DFT results

When Sb substituting for P (next to 3 Mo and 3 Ta) in TaNbMo4P6 in P-6m2 (1 in 18) is calculated with HSE06 hybrid DFT, the mean density of states in a window of roughly ±0.4 eV centred on E$_{F}$ is 0.368 states/eV per atom.
We ran DFT-LDA on a sheet of HfTiSnS6 in #8 (number of layers: 2) and found that its directionally averaged hole effective mass (harmonic mean) is 0.343 m0.
When an I$_{Br}^{0}$ center in a sheet of Bi$_{2}$O$_{2}$BrI (24-atom host supercell) is calculated with r2SCAN meta-GGA (remark: doubtful), the valence band maximum below the vacuum level is 6.68 eV.
When a P$_{Se}$ center (site 5 of 5) in trigonal Pt$_{2}$HfSSe$_{5}$ in P3m1, trigonal (1 of 20 replaced) is calculated with r2SCAN+D3(BJ), the lattice constant a is 3.700 Å, the unit-cell parameter c is 16.35 Å, the average distance from the dopant site to its 3 nearest neighbors is 2.530 Å and the ΔV$_{atom}$/V$_{atom}$ is -2.762 %.
We ran r2SCAN meta-GGA on the (010) surface of AgCu5 in Amm2 (5.3 Å film) (remark: doubtful) and found that its mean density of states in a window of roughly ±0.2 eV centred on E$_{F}$ is 0.397 states/eV per atom.
We ran OFR2 on orthorhombic WMo$_{3}$Mg$_{4}$N$_{8}$ in Imm2, orthorhombic (remark: doubtful: it includes the strain energy of another functional's geometry) and found that its heat of formation is -1.12 eV atom⁻¹.
When Se substituting for O (site 1 of 2) in Pb3O4 in P42/mbc (1 in 16) is calculated with HISS, the theoretical maximum bandgap in the neighbourhood of the Fermi energy is 2.544 eV and the theoretical electronic gap between occupied and empty levels is 2.544 eV. Measurements on undoped Pb3O4 (red lead, P42/mbc) find a band gap of 2.25 eV.
When BaCuSn3 in I4mm is calculated with DFT (PBEsol), the heat of formation is -0.45 eV atom⁻¹.
When orthorhombic ZrGe(010) in Cmcm, orthorhombic (thickness t = 20.1 Å) is calculated with DFT (PBEsol), the surface formation energy is 1.65 J m-2.
We ran PET-OMat-S (machine-learned potential) on a Hg$_{Al}$ center (site 2 of 2) in monoclinic Al$_{2}$In$_{3}$As$_{2}$Sb$_{3}$ in Cm, monoclinic (1 of 6 replaced) and found that its substitution energy is 0.62 eV.
When rhombohedral Al$_{9}$CoRuMo in R3, rhombohedral is calculated with r2SCAN meta-GGA, the highest spin magnetic moment among all atomic sites is 1.361 μ_B.
When monoclinic RuSc$_{2}$GeSi(010) in C2/m, monoclinic (thickness t = 6.1 Å) is calculated with r2SCAN meta-GGA, the nearest-neighbor distance averaged over all atoms is 2.538 Å, the height difference between the highest and lowest nuclei in the film is 4.247 Å and the minimum distance between any two atoms is 2.275 Å.
When a 2D slab of HfLi$_{2}$Cl$_{6}$ is calculated with r2SCAN meta-GGA, the electron affinity (EA) is 3.76 eV.
When a Bi$_{S}$ center in tetragonal La$_{2}$SrS$_{2}$F$_{4}$ in I4/mmm, tetragonal (1 of 8 replaced) is calculated with MACE-MPA-0 (machine-learned potential), the substitution energy is 4.48 eV.
When the (010) surface of Hf5Zr2N2 in C2/m (4.4 Å film) is calculated with r2SCAN meta-GGA, the nearest-neighbor distance averaged over all atoms is 2.252 Å, the height difference between the highest and lowest nuclei in the film is 2.600 Å and the minimum distance between any two atoms is 2.238 Å.
We ran r2SCAN+D3(BJ)+SOC on the (110) surface of SrAsH in P21/m (12.6 Å film) and found that its valence band maximum below the vacuum level is 3.73 eV.
We ran SCAN+rVV10 on a Vac$_{As}^{0}$ center in orthorhombic Al$_{3}$InAs$_{2}$Sb$_{2}$ in Cmm2, orthorhombic (32-atom host supercell) (remark: doubtful: the moment doesn't fit the electron count, so bands are partly filled on this k-mesh) and found that its theoretical electronic gap between occupied and empty levels is 0.000 eV.
When monoclinic SnCdAg$_{2}$SSe$_{3}$ in Cm, monoclinic is calculated with HSE06 hybrid DFT, the theoretical maximum bandgap in the neighbourhood of the Fermi energy is 0.852 eV and the theoretical electronic gap between occupied and empty levels is 0.852 eV.
When tetragonal Ni$_{2}$TaMg(110) in P4/mmm, tetragonal (thickness t = 4.3 Å) is calculated with r2SCAN meta-GGA, the theoretical band gap E$_{g}$ is 0.00 eV.
When a Ba$_{Rb}$ center (next to 3 Cu, 4 K, 4 Rb and 3 Sb) in rhombohedral CuK$_{2}$Rb$_{3}$Sb$_{2}$ in R-3m, rhombohedral (1 of 12 replaced) is calculated with r2SCAN meta-GGA, the lattice constant a is 6.065 Å, the unit-cell parameter c is 28.62 Å, the average distance from the dopant site to its 14 nearest neighbors is 3.925 Å and the ΔV$_{atom}$/V$_{atom}$ is 0.629 %.
We ran r2SCAN meta-GGA on monoclinic Sn$_{6}$Pt$_{5}$Mg$_{4}$ in Cm, monoclinic and found that its lattice constant a is 7.738 Å, its unit-cell parameter b is 4.467 Å and its unit-cell parameter c is 18.51 Å.
We ran PET-OMAD-S (machine-learned potential) on a neutral Zr vacancy in Zr2PtPdAl2 in P-6m2 (36-atom cell, from the pure elements) and found that its formation energy E$_{f}$ is 2.31 eV.
When a Vac$_{Mn}^{0}$ center (10-fold site) in monoclinic Mn$_{2}$Sr$_{2}$BaSi$_{4}$O$_{14}$ in C2, monoclinic (46-atom host supercell) is calculated with r2SCAN meta-GGA, the total magnetization of the cell is 9 μ_B and the highest spin magnetic moment among all atomic sites is 2.627 μ_B.
When Hf substituting for Ta in Ba4Ta2O9 in P63/m (1 in 4) is calculated with WC, the total magnetization of the cell is 0.999 μ_B and the highest spin magnetic moment among all atomic sites is 0.166 μ_B.
When a Cd$_{Sb}$ center in rhombohedral SnSbAs$_{2}$ in R3m, rhombohedral (1 of 7 replaced) is calculated with HSE06 hybrid DFT (remark: doubtful: the average over energy may be far from the value at the Fermi level itself, and can even change the other way), the mean density of states in a window of roughly ±0.4 eV centred on E$_{F}$ is 0.325 states/eV per atom.
When orthorhombic HgCd$_{2}$S$_{2}$Se(010) in Imm2, orthorhombic (thickness t = 8.4 Å) is calculated with r2SCAN+D3(BJ), the valence band maximum below the vacuum level is 5.82 eV.
When rhombohedral BeCs$_{4}$P$_{2}$ in R-3m, rhombohedral is calculated with DFT-LDA, the atomic volume is 36.5 Å³ per atom.
We ran rev-vdW-DF2 on triclinic Rh$_{8}$AgW$_{3}$ in P1, triclinic (large pair separation) (remark: doubtful: the average over energy may be far from the value at the Fermi level itself, and can even change the other way) and found that its mean density of states in a window of roughly ±0.4 eV centred on E$_{F}$ is 0.702 states/eV per atom.
We ran DFT (PBEsol) on WO3 in P-421m and found that its theoretical maximum bandgap in the neighbourhood of the Fermi energy is 1.113 eV and its theoretical electronic gap between occupied and empty levels is 1.113 eV. As measured, WO3 (P21/c) has a band gap of 2.7 eV (n-type).
When Sc4IrCo2 in R-3m is calculated with DFT (PBEsol), the K$_{0}$ is 111 GPa.
When Hf3Si2 in P4/mbm is calculated with r2SCAN+SOC, the mean density of states in a window of roughly ±0.4 eV centred on E$_{F}$ is 0.620 states/eV per atom.
We ran DFT (PBEsol) on a (100) film of LaRhPdSbAs (about 9 Å thick (on the ordered crystal's own axes), with Ni for the outermost Rh) and found that its nearest-neighbor distance averaged over all atoms is 2.604 Å, its vertical distance between the top and bottom atoms is 7.071 Å and its substituent–host NN distance in the slab is 2.291 Å.